Simulation summary

Formula	System	Functional	Remark	(+2/0) charge transition level above the VBM of 4H-SiC [eV]	+2/0 defect level measured down from the conduction-band bottom of 4H-SiC [eV]	Trap energy ET − EV for the +2/0 transition, with respect to the a-SiO2 valence band [eV]	Thermodynamic transition level (+2/0), energy below the conduction band minimum of amorphous SiO2 [eV]
O-vacancy defect near the SiO2–4H-SiC(1-100) interface	z = 5.5 Å into a-SiO2 (z = 0 at interface 2), bonding neighbors: 2 Si	HSE06	one site in one model; this method missed its lab check	0.53	2.61	2.88	4.59